RPBE//r2SCAN+rVV10 predicts that the reaction C2H5* + H2 → C2H6 + H* at a full inhibitor layer of iodoethane (bound by EtI → C2H5* + I*; 1.7 per nm²) on TiN (100), bare (1.78 nm² surface unit cell) (remark: r2SCAN+rVV10 missed its lab check on layers' densities and losses) has an activation barrier from the adsorbed state of 0.71 eV, a transition-state energy relative to the separated reactants of 0.79 eV, a ΔEr for forming the adsorbed products from the non-interacting reactants of -0.26 eV, a reaction energy including product desorption, relative to the separated reactants of -0.59 eV and a desorption energy E_des of the gas-phase product of -0.33 eV. r2SCAN+rVV10 predicts that the reaction N-H* + Hf(NMe2)4 → N-Hf(NMe2)3* + HNMe2 (Hf(NMe2)4 = tetrakis(dimethylamido)hafnium) on aminated m-HfO2(001) with 3.8 bridging NH2/nm² and 3.8 bridging OH/nm² (1.06 nm² surface unit cell) (remark: this method missed its lab check on barriers; crowded by its periodic images; the slab has a lower form) has an activation barrier from the adsorbed state of 0.61 eV.